DFT-PBEsol run on YHfCoAs2 [P63mc] finished: shear modulus (VRH average) = 74.28 GPa, Hill-averaged Young's modulus = 185.7 GPa, elastic tensor component C11 = 237.0 GPa, elastic tensor component C12 = 103.7 GPa, elastic tensor component C13 = 68.98 GPa, elastic tensor component C33 = 177.9 GPa
PET-OMat-S (machine-learned potential) run on TiNb2Si5Ge [C2] finished: shear modulus (VRH average) = 112.5 GPa, Hill-averaged Young's modulus = 272.7 GPa, highest Gamma-point phonon wavenumber of the calculated cell = 376.4 cm-1, enthalpy of mixing ΔH_mix from the C222 end members TiNb2Ge6 and TiNb2Si6 = 8.158 meV per atom, Voigt-Reuss-Hill Poisson ratio ν_VRH = 0.212, longitudinal wave velocity of the polycrystalline aggregate = 7.458 km s⁻¹
SevenNet-l3i5 (machine-learned potential) run on HfZr2Ga2 [P4/mbm] finished: shear modulus (VRH average) = 32.02 GPa, Hill-averaged Young's modulus = 88.38 GPa, elastic tensor component C11 = 172.0 GPa, elastic tensor component C12 = 113.2 GPa, elastic tensor component C13 = 106.2 GPa, elastic tensor component C33 = 129.6 GPa
PET-OMat-S (machine-learned potential) run on Al3Cu2Sc [P6/mmm, #191] finished: shear modulus (VRH average) = 67.01 GPa, Hill-averaged Young's modulus = 163.7 GPa, elastic tensor component C11 = 170.7 GPa, elastic tensor component C12 = 48.37 GPa, elastic tensor component C13 = 58.23 GPa, elastic tensor component C33 = 217.7 GPa
MACE-MPA-0 (machine-learned potential) run on Ag4AlCdIn2La2 [P4mm, #99] finished: shear modulus (VRH average) = 9.32 GPa, Hill-averaged Young's modulus = 26.58 GPa, highest Gamma-point phonon wavenumber of the calculated cell = 246.9 cm-1, Voigt-Reuss-Hill Poisson ratio ν_VRH = 0.426, longitudinal wave velocity of the polycrystalline aggregate = 3.137 km s⁻¹, polycrystalline shear wave velocity = 1.127 km s⁻¹
SevenNet-l3i5 (machine-learned potential) run on Pb3S4Zn [Pm-3m, #221] finished: shear modulus (VRH average) = 28.13 GPa, Hill-averaged Young's modulus = 72.17 GPa, highest Gamma-point phonon wavenumber of the calculated cell = 153.1 cm-1, Voigt-Reuss-Hill Poisson ratio ν_VRH = 0.283, longitudinal wave velocity of the polycrystalline aggregate = 3.701 km s⁻¹, polycrystalline shear wave velocity = 2.036 km s⁻¹
HSE06+D3 run on Br2Sb2SeTe [Pm, #6] finished: shear modulus (VRH average) = 10.37 GPa, Hill-averaged Young's modulus = 26.05 GPa, enthalpy of mixing ΔH_mix from the P3m1 end members SbTeBr and SbSeBr = 3.050 meV per atom, Voigt-Reuss-Hill Poisson ratio ν_VRH = 0.257
SevenNet-l3i5 (machine-learned potential) run on GeHfNb3Si2V2 [Amm2, #38] finished: shear modulus (VRH average) = 59.47 GPa, Hill-averaged Young's modulus = 158.4 GPa, highest Gamma-point phonon wavenumber of the calculated cell = 369.0 cm-1, enthalpy of mixing ΔH_mix from the P-62m end members Nb3Hf3GeSi2 and Nb3V3GeSi2 = -1.099 meV per atom, Voigt-Reuss-Hill Poisson ratio ν_VRH = 0.332, longitudinal wave velocity of the polycrystalline aggregate = 5.469 km s⁻¹
DFT-PBEsol run on Ca6S5Se [C2/m, #12] finished: shear modulus (VRH average) = 40.45 GPa, Hill-averaged Young's modulus = 98.99 GPa, Voigt-Reuss-Hill Poisson ratio ν_VRH = 0.224, longitudinal wave velocity of the polycrystalline aggregate = 6.261 km s⁻¹, polycrystalline shear wave velocity = 3.735 km s⁻¹, elastic-constant Debye temperature TD = 433.4 K
PET-MAD-S 1.6 (machine-learned potential) run on BaIrP [Cmce, #64] finished: shear modulus (VRH average) = 37.50 GPa, Hill-averaged Young's modulus = 99.08 GPa, Voigt-Reuss-Hill Poisson ratio ν_VRH = 0.321, longitudinal wave velocity of the polycrystalline aggregate = 4.195 km s⁻¹, polycrystalline shear wave velocity = 2.154 km s⁻¹, elastic-constant Debye temperature TD = 246.7 K
PET-MAD-S 1.6 (machine-learned potential) run on Mo5NbW4 [P4/mmm, #123] finished: shear modulus (VRH average) = 94.22 GPa, Hill-averaged Young's modulus = 245.1 GPa, elastic tensor component C11 = 347.1 GPa, elastic tensor component C12 = 136.0 GPa, elastic tensor component C13 = 133.9 GPa, elastic tensor component C33 = 340.5 GPa
DFT (r2SCAN) run on tin disulfide [Fd-3m, #227] finished: shear modulus (VRH average) = 29.84 GPa, Hill-averaged Young's modulus = 73.39 GPa, elastic tensor component C11 = 72.28 GPa, elastic tensor component C12 = 31.75 GPa, elastic tensor component C44 = 38.67 GPa, Voigt-Reuss-Hill Poisson ratio ν_VRH = 0.230
SevenNet-0 (machine-learned potential) run on B6CrV2 [P6/mmm, #191] finished: shear modulus (VRH average) = 59.19 GPa, Hill-averaged Young's modulus = 166.2 GPa, elastic tensor component C11 = 490.4 GPa, elastic tensor component C12 = 325.4 GPa, elastic tensor component C13 = 188.0 GPa, elastic tensor component C33 = 335.0 GPa
SevenNet-l3i5 (machine-learned potential) run on V6Cr3MoAl2 [I4mm] finished: shear modulus (VRH average) = 51.99 GPa, Hill-averaged Young's modulus = 143.0 GPa, highest Gamma-point phonon wavenumber of the calculated cell = 301.6 cm-1, enthalpy of mixing ΔH_mix from the P4/mmm end members V3Cr2Al and V3Mo2Al = 17.17 meV per atom, Voigt-Reuss-Hill Poisson ratio ν_VRH = 0.375, longitudinal wave velocity of the polycrystalline aggregate = 6.448 km s⁻¹
MACE-MPA-0 (machine-learned potential) run on Ni3Ru7 [P-6m2, #187] finished: shear modulus (VRH average) = 153.6 GPa, Hill-averaged Young's modulus = 387.9 GPa, elastic tensor component C11 = 534.3 GPa, elastic tensor component C12 = 178.2 GPa, elastic tensor component C13 = 150.2 GPa, elastic tensor component C33 = 442.4 GPa
DFT (r2SCAN) run on ordered Al0.75Ga0.25O [C2, #5] finished: shear modulus (VRH average) = 59.94 GPa, Hill-averaged Young's modulus = 152.1 GPa, highest Gamma-point phonon wavenumber of the calculated cell = 738.1 cm-1, enthalpy of mixing ΔH_mix from the Immm end members GaO and AlO = -33.29 meV per atom, Voigt-Reuss-Hill Poisson ratio ν_VRH = 0.269, longitudinal wave velocity of the polycrystalline aggregate = 7.377 km s⁻¹
PET-OMat-S (machine-learned potential) run on NbSi6W2 [I4/mmm, #139] finished: shear modulus (VRH average) = 146.3 GPa, Hill-averaged Young's modulus = 351.5 GPa, elastic tensor component C11 = 326.4 GPa, elastic tensor component C12 = 151.3 GPa, elastic tensor component C13 = 95.10 GPa, elastic tensor component C33 = 434.1 GPa
PET-MAD-S 1.6 (machine-learned potential) run on Al4AsB4P2Sb5 [P1, #1] finished: shear modulus (VRH average) = 44.93 GPa, Hill-averaged Young's modulus = 111.8 GPa, highest Gamma-point phonon wavenumber of the calculated cell = 569.4 cm-1, enthalpy of mixing ΔH_mix from the Cm end members Al2B2PAs3 and Al2B2PSb3 = 39.61 meV per atom, Voigt-Reuss-Hill Poisson ratio ν_VRH = 0.244, Vickers hardness predicted by an empirical model = 6.784 GPa
DFT-PBEsol run on BaInPt2 [P6_3/mmc, #194] finished: shear modulus (VRH average) = 25.08 GPa, Hill-averaged Young's modulus = 66.23 GPa, elastic tensor component C11 = 136.6 GPa, elastic tensor component C12 = 69.21 GPa, elastic tensor component C13 = 22.05 GPa, elastic tensor component C33 = 86.55 GPa
SevenNet-0 (machine-learned potential) run on Zr3Te [P4/mmm] finished: shear modulus (VRH average) = 38.71 GPa, Hill-averaged Young's modulus = 103.8 GPa, elastic tensor component C11 = 169.4 GPa, elastic tensor component C12 = 79.09 GPa, elastic tensor component C13 = 86.90 GPa, elastic tensor component C33 = 136.6 GPa
PET-OMat-S (machine-learned potential) run on Nb6PbSn [Pm-3, #200] finished: shear modulus (VRH average) = 16.05 GPa, Hill-averaged Young's modulus = 46.37 GPa, highest Gamma-point phonon wavenumber of the calculated cell = 184.2 cm-1, enthalpy of mixing ΔH_mix from the Pm-3n end members Nb3Sn and Nb3Pb = 0.313 meV per atom, Voigt-Reuss-Hill Poisson ratio ν_VRH = 0.445, longitudinal wave velocity of the polycrystalline aggregate = 4.113 km s⁻¹
SevenNet-l3i5+D3(BJ) (machine-learned potential) run on I2Mg2Se [P-3m1, #164] finished: shear modulus (VRH average) = 9.83 GPa, Hill-averaged Young's modulus = 25.54 GPa, elastic tensor component C11 = 62.07 GPa, elastic tensor component C12 = 19.13 GPa, elastic tensor component C13 = 6.51 GPa, elastic tensor component C33 = 25.46 GPa
PET-OMat-S (machine-learned potential) run on C2TiZr2 [C2/m, #12] finished: shear modulus (VRH average) = 104.7 GPa, Hill-averaged Young's modulus = 256.6 GPa, Voigt-Reuss-Hill Poisson ratio ν_VRH = 0.225, longitudinal wave velocity of the polycrystalline aggregate = 7.138 km s⁻¹, polycrystalline shear wave velocity = 4.251 km s⁻¹, elastic-constant Debye temperature TD = 573.5 K
PET-OMat-S (machine-learned potential) run on LaCe2Fe3Ge9 [Fmm2] finished: shear modulus (VRH average) = 48.74 GPa, Hill-averaged Young's modulus = 124.9 GPa, highest Gamma-point phonon wavenumber of the calculated cell = 323.2 cm-1, Voigt-Reuss-Hill Poisson ratio ν_VRH = 0.282, longitudinal wave velocity of the polycrystalline aggregate = 4.661 km s⁻¹, polycrystalline shear wave velocity = 2.569 km s⁻¹
MACE-MPA-0 (machine-learned potential) run on CaLuO4Y [Cmc2_1, #36] finished: shear modulus (VRH average) = 48.20 GPa, Hill-averaged Young's modulus = 127.9 GPa, highest Gamma-point phonon wavenumber of the calculated cell = 594.6 cm-1, enthalpy of mixing ΔH_mix from the Cmcm end members CaLu2O4 and CaY2O4 = 1.343 meV per atom, Voigt-Reuss-Hill Poisson ratio ν_VRH = 0.327, longitudinal wave velocity of the polycrystalline aggregate = 5.473 km s⁻¹
MACE-MPA-0 (machine-learned potential) run on AgO8ScTe2 [Cmmm, #65] finished: shear modulus (VRH average) = 42.13 GPa, Hill-averaged Young's modulus = 112.8 GPa, Voigt-Reuss-Hill Poisson ratio ν_VRH = 0.338, longitudinal wave velocity of the polycrystalline aggregate = 5.550 km s⁻¹, polycrystalline shear wave velocity = 2.744 km s⁻¹, elastic-constant Debye temperature TD = 387.5 K
MACE-MPA-0 (machine-learned potential) run on Al3Cu8Ru [P3m1, #156] finished: shear modulus (VRH average) = 38.34 GPa, Hill-averaged Young's modulus = 105.5 GPa, elastic tensor component C11 = 249.9 GPa, elastic tensor component C12 = 103.2 GPa, elastic tensor component C13 = 72.95 GPa, elastic tensor component C33 = 273.8 GPa
SevenNet-0 (machine-learned potential) run on Al2GaLi3O6 [C2/m, #12] finished: shear modulus (VRH average) = 73.50 GPa, Hill-averaged Young's modulus = 184.8 GPa, highest Gamma-point phonon wavenumber of the calculated cell = 614.5 cm-1, enthalpy of mixing ΔH_mix from the R-3m end members LiAlO2 and LiGaO2 = 2.729 meV per atom, Voigt-Reuss-Hill Poisson ratio ν_VRH = 0.257, longitudinal wave velocity of the polycrystalline aggregate = 7.620 km s⁻¹
MACE-MPA-0 (machine-learned potential) run on Cr6Ge5NbSn [P-6m2, #187] finished: shear modulus (VRH average) = 62.63 GPa, Hill-averaged Young's modulus = 164.8 GPa, highest Gamma-point phonon wavenumber of the calculated cell = 253.1 cm-1, Voigt-Reuss-Hill Poisson ratio ν_VRH = 0.316, longitudinal wave velocity of the polycrystalline aggregate = 5.459 km s⁻¹, polycrystalline shear wave velocity = 2.832 km s⁻¹
PET-MAD-S 1.6 (machine-learned potential) run on MgCd2ZnS3Te [Pm] finished: shear modulus (VRH average) = 17.65 GPa, Hill-averaged Young's modulus = 47.85 GPa, highest Gamma-point phonon wavenumber of the calculated cell = 325.5 cm-1, enthalpy of mixing ΔH_mix from the Pm end members Cd3ZnS3Te and Mg3ZnS3Te = 5.464 meV per atom, Voigt-Reuss-Hill Poisson ratio ν_VRH = 0.356, longitudinal wave velocity of the polycrystalline aggregate = 4.233 km s⁻¹
SevenNet-0 (machine-learned potential) run on Ge2O8SiTi [Pmmm, #47] finished: shear modulus (VRH average) = 124.9 GPa, Hill-averaged Young's modulus = 315.2 GPa, highest Gamma-point phonon wavenumber of the calculated cell = 817.3 cm-1, enthalpy of mixing ΔH_mix from the Pmmm end members GeSiO4 and GeTiO4 = 4.456 meV per atom, Voigt-Reuss-Hill Poisson ratio ν_VRH = 0.262, longitudinal wave velocity of the polycrystalline aggregate = 8.743 km s⁻¹
DFT-PBEsol run on CdK2O4Pb [P2/m, #10] finished: shear modulus (VRH average) = 40.41 GPa, Hill-averaged Young's modulus = 104.3 GPa, Voigt-Reuss-Hill Poisson ratio ν_VRH = 0.290, longitudinal wave velocity of the polycrystalline aggregate = 4.655 km s⁻¹, polycrystalline shear wave velocity = 2.531 km s⁻¹, elastic-constant Debye temperature TD = 339.4 K